Simulation summary

Q: What does optB88-vdW on rev-vdW-DF2 geometries give for an ordered monolayer of the alcohol C12H26O (R-OH → RO* + H*, R = dodecyl, H* on a surface anion) on β-Ga₂O₃, clean (010) surface (remark: not checked against measurements; the uncoated surface has a lower, rebuilt form; a small difference, which magnifies errors; at one density or more, includes a rearrangement of the surface)?
A: The ΔE_rxn per additional molecule for a coverage change from 1.46 to 2.91 nm⁻² (exothermic if negative) is -2.8 eV.